{"compound": "HfF4 adsorbed on bare Mo(110)", "system": "coverage 0.89 per nm², intact", "method": "r2SCAN+rVV10", "slab deformation energy [eV]": 0.28, "deformation energy of the adsorbate [eV]": 2.75, "E_int between the deformed adsorbate and surface [eV]": -5.04, "nonlocal dispersion contribution to the adsorption energy [eV]": -0.44, "zero-point energy change upon adsorption (ΔZPE) [eV]": 0.02, "highest normal-mode wavenumber of the adsorbate in the harmonic approximation [cm^-1]": 634}
{"compound": "Si substituting for Co at the coincidence interface of Si-terminated CoSi2(111) with Ti(0001)", "system": "one antisite defect in every 0.86 nm², 7:12 surface cells coincident, 10.9° twist, Ti lattice strained by -2.2% and -2.2%", "method": "RPBE", "remark": "the same calculation in r2SCAN missed its lab check; an idealized interface, with no sites tried inside the Ti; the partner has distorted; the fracture surfaces are metastable; the interface was relaxed in a higher electronic state; the conductor would break within itself first", "Rice-Wang change in the work of separation per antisite atom, antisite on the Ti fracture surface (negative if embrittling) [eV]": -1.78}
{"compound": "monoclinic InGaZnO₄ (IGZO)", "space_group": "P2/m, No. 10", "system": "zinc on the gallium site complexed with a nitrogen-on-oxygen substitution, Ga and Zn ordered in rows, charge +1, spin 1/2, on the O site with 2 Ga and 2 Zn at a mean 1.99 Å, about Cs symmetry, nucleus: O with 1 N at 1.35 Å and 1 In at 2.14 Å, 1.35 Å from the atom with the most spin", "method": "DFT-HSE06", "remark": "this charge is never the stable one", "Np↑ − Np↓ in the atom's PAW sphere [electrons]": 0.276}
{"compound": "α-cristobalite SiO2(101) with 4.9 single silanols per nm²", "system": "C atom (bonded to 3 C and La; one of 3 alike) of intact adsorbed La(iPrCp)3, coverage 0.61 per nm²", "method": "PBEsol ΔSCF on r2SCAN+rVV10 geometries", "remark": "not checked against measurements; less sure, as electrons probably drifted into a level that the hole pulls down", "core-level C 1s binding-energy shift (relative to C bonded to 3 C and La in gaseous La(iPrCp)3) [eV]": -0.38}
{"compound": "gas-phase SbOCl₂ fragmenting into SbCl₂ and atomic oxygen", "method": "ωB97M-V//ωB97X-D3(BJ)", "remark": "not checked against measurements", "D_0 [eV]": 2.94}
{"compound": "bare RuAl(110)", "system": "etch step HCl(g) → Cl (on 2 Ru) + H (on 2 Ru) (HCl breaking its H-Cl bond), 1.00 nm² cell", "method": "rev-vdW-DF2//r2SCAN+rVV10", "remark": "not checked against measurements; a state may be no true minimum; its electronic state is in doubt; r2SCAN+rVV10's magnetism here may be an artefact", "ΔE from the separated reactants to the product [eV]": -2.09}
{"compound": "bare β-Si3N4(0001)", "system": "C atom (bonded to H and 2 C) of intact adsorbed aniline, coverage 0.67 per nm²", "method": "HSE06 ΔSCF on r2SCAN+rVV10 geometries", "remark": "not checked against measurements; the surface is metastable, as it has a lower form", "core-level C 1s binding-energy shift (relative to C bonded to H and 2 C in gaseous aniline, 1.39 and 1.40 Å from its heavy neighbours) [eV]": 0.75}
{"compound": "polar orthorhombic (Pca21) HfO₂ with Si on 6.25% of the cation sites", "system": "no applied stress, one SQS realization with cell contents Hf₃₀Si₂O₆₄", "method": "DFT-r2SCAN", "direction-averaged clamped-strain static permittivity": 24.5, "static dielectric constant for E ∥ a (long axis), clamped cell": 18.9, "constant-strain static dielectric constant, b-axis component": 27.1, "εc at fixed strain (static, polar axis)": 27.6}
{"compound": "Si(100)-(2×1) slab fully H-capped at the dimers, one H per dimer atom", "system": "etch step (*Si)2(*SiH)SiH + HCl(g) → (*Si)(*SiH)SiHCl + *SiH (HCl breaking the Si-Si back bond), A = 1.18 nm² per surface cell", "method": "r2SCAN+rVV10", "bond length of the newly formed Si–Cl bond in the product state [angstrom]": 2.08, "bond length of the newly formed Si–H bond in the product state [angstrom]": 1.48}
{"compound": "bare tungsten(110)", "system": "reaction EtOH → C2H5O* + H* (by C-H scission; EtOH = ethanol), slab cell with a surface area of 1.13 nm²", "method": "r2SCAN+rVV10", "QTAIM charge of the reacting W atom at the transition state [e]": 0.25, "QTAIM charge of the reacting C atom at the transition state [e]": -0.23, "QTAIM charge of the reacting H atom at the transition state [e]": -0.16}
{"compound": "Sc-W co-doped m-Hf₀.₅Zr₀.₅O₂ (P21/c), 6.25 cat% Sc and 3.12 cat% W", "system": "no applied stress, one SQS realization with cell contents Zr₁₅Hf₁₄Sc₂WO₆₄", "method": "DFT-HSE06", "direction-averaged clamped-strain static permittivity": 18.6, "lowest principal static κ at fixed strain": 15.5, "intermediate principal value of the clamped static dielectric tensor": 19.2, "maximum principal static dielectric constant, strain-clamped": 21.2}
{"compound": "reaction cyclo[CH2CH2CH2CHCHCH]* → chd* + H* on Si-terminated tetragonal MoSi2(112)", "system": "chd: 1,3-cyclohexadiene", "method": "optB88-vdW//rev-vdW-DF2", "remark": "not checked against measurements", "energy change of the surface reaction, each species adsorbed on its own [eV]": -0.32}
{"compound": "In/Ta co-substituted anatase TiO₂ with 1 In and 1 Ta on the Ti sublattice per 8 f.u.", "system": "most favorable arrangement found, no external stress", "method": "HSE06 on r2SCAN+rVV10 geometries", "remark": "the same calculation in r2SCAN+rVV10 missed its lab check; these methods wrongly put other TiO2 phases below rutile", "total energy with respect to the rutile phase [meV per formula unit]": -66.6}
{"compound": "surface reaction MoOBr₃(ads) → MoBr₃(ads) + O(ads) on the Mo/N-terminated (001) plane of β-Mo₂N", "method": "rev-vdW-DF2", "remark": "a much lower path may exist; a reactant or product has no intact minimum", "dTS(Mo-O), breaking bond [angstrom]": 2.80, "ν‡ (magnitude of the imaginary frequency, fixed slab) [cm^-1]": 115, "Bader charge on the adsorbate in the transition state (net) [e]": -1.66, "zero-point energy contribution to the forward activation barrier [eV]": -0.04}
{"compound": "hexagonal ZnO (zinc oxide)", "space_group": "P6₃mc, No. 186", "system": "manganese replacing zinc at the prismatic stacking fault on the (112̄0) plane, displacement vector 1/2[11̄01], charge state 0", "method": "HSE06 on r2SCAN geometries", "remark": "not checked against measurements", "segregation energy at the site closest to the fault plane (negative = bound) [eV]": -0.052}
{"compound": "reaction Ti(CH3)2Cp2(g) + 2/3 Si3H8(g) → TiSi2(s) + 12/5 CpH(g) + 52/15 H2(g)", "method": "CCSD(T) with measured sublimation enthalpies and rev-vdW-DF2's formation energy of the solid", "enthalpy change of the reaction at 298 K [eV]": 0.51}
{"compound": "In4AsP3", "space_group": "P-43m", "system": "O on P's site, an ordered alloy", "method": "G0W0@r2SCAN + r2SCAN+rVV10 relaxation energies", "remark": "a charge may not be stable; not converged with the cell's size; not checked against measurements", "(+/0) thermodynamic transition level above the valence band edge [eV]": 1.06, "(0/−) thermodynamic transition level above the valence band edge [eV]": 1.10}
{"compound": "(111) face of bare iridium", "system": "ordered monolayer of the thiol C12H26S (R-SH → RS* + ½ H2, R = dodecyl), surface density 3.93 molecules per nm², 1 in each cell", "method": "rev-vdW-DF2", "remark": "this kind of calculation missed its lab check; such changes were mostly too negative", "ΔΦ [eV]": -1.98}
{"compound": "Ti(OMe)4 adsorbed on fluorinated α-Al2O3(0001), with 15.3 bridging F per nm²", "system": "adsorbed as the whole molecule, 0.73 per square nanometre", "method": "r2SCAN+rVV10", "remark": "not checked against measurements; counts from the monomer, though the vapour can be largely dimers", "electronic adsorption energy ΔE_ads, exothermic negative [eV]": -0.56}
{"compound": "the reaction COOH* → CO2* + H* on Sc/Si-terminated ScSi(010) (axes c < a < b)", "method": "harmonic transition-state theory on RPBE//rev-vdW-DF2", "remark": "the program warned about an electronic state", "log₁₀ of the forward rate constant kf (s⁻¹) at 200 °C": 3.2, "log₁₀ of the forward rate constant kf (s⁻¹) at 300 °C": 4.9, "log₁₀ of the forward rate constant kf (s⁻¹) at 400 °C": 6.1, "log10 of the site-normalized backward rate constant in s⁻¹ at unit coverages, 300 °C": -3.3}
{"compound": "As2Se3", "space_group": "C2/m", "system": "Ge on As's site, on the 4i site with 6 Se neighbours at a mean 2.68 Å", "method": "DD-RSH-CAM", "remark": "this method missed its lab check", "(+/−) thermodynamic transition level above the valence band edge [eV]": 0.47, "(+/−) thermodynamic transition level below the conduction band edge [eV]": 0.46}
{"compound": "monoclinic HfZrO₄ (HZO)", "space_group": "Pc, No. 7", "system": "hydrogen interstitial complexed with a scandium-on-hafnium substitution, polar orthorhombic phase, Hf and Zr in alternate (001) planes, charge +1, C1 symmetry, local vibrational mode: the highest of 3, mainly a stretch of O-H", "method": "DFT-r2SCAN", "harmonic wavenumber ν̃ [cm^-1]": 3506, "wavenumber ν̃ in the harmonic approximation for ²H on the defect's H site [cm^-1]": 2550, "ω_harm (¹⁶O→¹⁸O, one O at 0.98 Å from defect H) [cm^-1]": 3495}
{"compound": "isolated C⁰–Ba⁰ atom pair", "system": "energies in the center-of-mass system, collision at zero impact parameter, lowest state found", "method": "scalar-relativistic ωB97M-V", "remark": "not checked against measurements", "apsis of the collision at 1000 eV [angstrom]": 0.4401, "apsis of the collision at 3000 eV [angstrom]": 0.2794}
{"compound": "the gas-phase dissociative ionization e⁻ + Si2H5Cl → SiH2Cl⁺ + SiH3 + 2 e⁻", "system": "parent molecule: chlorodisilane", "method": "ωB97M-V//ωB97X-D3(BJ)", "remark": "not checked against measurements", "thermodynamic threshold energy at 0 K [eV]": 11.03}